Simulation summary

| Compound | System | Functional | Remark | Homogeneous-switching coercive field from the path's steepest slope, forward [MV/cm] | Intrinsic coercive field for backward switching, from the steepest slope of the energy path [MV/cm] |
|---|---|---|---|---|---|
| polar orthorhombic (Pca21) Hf0.5Zr0.5O2 with Ba on 3.12% of the cation sites and compensating vacancies on 1.56% of the O sites | (001) film at -3% biaxial strain, one quasi-random Zr16Hf15BaO63 cell, uniform polarization reversal with oxygen crossing the cation planes, through Pbcm | LDA | the same calculation in r2SCAN+rVV10 missed its lab check; real films switch at far lower fields | 17.9 | 21.3 |
| wurtzite AlN with 25% Ca and 25% Ge on the cation sublattice | stress-free, one quasi-random Al24Ca12Ge12N48 cell, uniform polarization reversal through the layered hexagonal structure | r²SCAN | the same calculation in r2SCAN+rVV10 missed its lab check; real films switch at far lower fields | 36.7 | 35.4 |
| Pca2₁ Hf0.5Zr0.5O2 with Sr on 6.25% and Ta on 12.5% of the cation sites | stress-free, one quasi-random Hf13Zr13Ta4Sr2O64 cell, uniform polarization reversal with oxygen crossing the cation planes, through Pbcm | r²SCAN+rVV10 | this method missed its lab check; real films switch at far lower fields | 14.0 | 15.4 |
| Pca2₁ ZrO2 with La on 6.25% and Mo on 3.12% of the cation sites | stress-free, one quasi-random Zr29La2MoO64 cell, uniform polarization reversal with the polar and spacer layers swapping roles | r²SCAN | the same calculation in r2SCAN+rVV10 missed its lab check; real films switch at far lower fields | 5.7 | 5.9 |
| Pca2₁ ZrO2 with Sc on 6.25% and V on 6.25% of the cation sites | stress-free, one quasi-random Zr28Sc2V2O64 cell, uniform polarization reversal through the tetragonal structure | r²SCAN+rVV10 | this method missed its lab check; the path passes a structure below both polar states; real films switch at far lower fields | 8.5 | 8.3 |
| polar Pca2₁ phase of ZrO2 with 6.25 cat.% Sr and compensating vacancies on 3.12% of O sites | (111) film at -2% biaxial strain, one quasi-random Zr30Sr2O62 cell, uniform polarization reversal with oxygen crossing the cation planes, through Pbcm | r²SCAN | the same calculation in r2SCAN+rVV10 missed its lab check; real films switch at far lower fields | 13.9 | 16.1 |
| ferroelectric orthorhombic (Pca2_1) ZrO2 with 3.12% uncompensated oxygen vacancies (per O site) | (001) film at 0% biaxial strain, Zr32O62 cell, uniform polarization reversal with oxygen crossing the cation planes, through Pbcm | PBEsol | the same calculation in r2SCAN+rVV10 missed its lab check; real films switch at far lower fields | 13.0 | 13.1 |
| ZrO2 in the polar orthorhombic Pca2_1 phase | (011) film at +3% biaxial strain, uniform polarization reversal with the polar and spacer layers swapping roles | r²SCAN+rVV10 | this method missed its lab check; real films switch at far lower fields | 7.7 | 7.7 |